{"formula": "H-terminated Si(110) (one H per surface Si atom)", "case": "etch step (*Si)(*SiH)2Si(OH) + H2O(g) + NH3(g) → (*Si)(*SiH)Si(OH)2 + *SiH2 + NH3(g) (H2O breaking the Si-Si chain bond, with NH3 as the proton's relay), simulation cell of 1.25 nm²", "xc": "HSE06-D3(BJ)//r2SCAN+rVV10", "remark": "its k-points omit Γ, so the gap may be too wide", "lowest unoccupied energy level of the slab relative to vacuum after the reaction step and removal of any gaseous product [eV]": -2.83}
{"formula": "β-phase Si3N4(0001) at coverages of 6.0 NH2 nm⁻² and 6.0 NH nm⁻²", "case": "reaction N-SiH2(NEt2)* + NH2 → N-SiH(NEt2)* + NH3 (hydrogen abstraction by a radical; following N-H* + SiH2(NEt2)2 → N-SiH2(NEt2)* + HNEt2; the grafted Si is bonded to one NH of the surface), in-plane supercell area of 1.50 nm²", "xc": "HSE06-D3(BJ)//r2SCAN+rVV10", "slab LUMO energy relative to vacuum after the reaction step (any gaseous product removed) [eV]": -1.54}
{"formula": "Cl-terminated Ge(111) (one Cl per surface Ge atom)", "case": "etch step (*Ge)3GeCl + H2O(g) → (*Ge)3Ge(OH) + HCl(g) (H2O replacing Cl), simulation cell of 1.25 nm²", "xc": "HSE06-D3(BJ)//r2SCAN+rVV10", "remark": "its k-points omit Γ, so the gap may be too wide", "lowest unoccupied energy level of the slab relative to vacuum after the reaction step and removal of any gaseous product [eV]": -4.74}
{"formula": "α-quartz SiO2(10-10) with 7.6 vicinal silanols per nm²", "case": "etch step (*O)3Si(OH) + HCl(g) → (*O)3SiCl + H2O(g) (HCl replacing OH), simulation cell of 1.31 nm²", "xc": "HSE06-D3(BJ)//r2SCAN+rVV10", "lowest unoccupied energy level of the slab relative to vacuum after the reaction step and removal of any gaseous product [eV]": -1.87}